Simulation summary

At the DFT (r2SCAN) level, monoclinic Nb2 O12 Y5 in C2/m, No. 12 shows a net magnetization of 0.00 μ_B/atom.

According to r2SCAN+U, a (100)-oriented surface of orthorhombic O4 Sn1 V1 in Cmmm, No. 65 (O-terminated, with SnVO2 beneath) has a perpendicular relaxation of the outermost oxygen atoms away from the slab's central plane of 0.07 Å.

At the DFT (r2SCAN) level, a single F ↔ S site swap in tetragonal Er1 F1 S1 in P4/nmm, No. 129 (charge: 0) shows an energy cost of swapping two nearby atoms of 2.32 eV.

At the DFT (r2SCAN) level, triclinic La2 Mo2 O9 in P1, No. 1 shows a closest Mo–O contact distance of 1.74 Å and a closest La–O contact distance of 2.33 Å.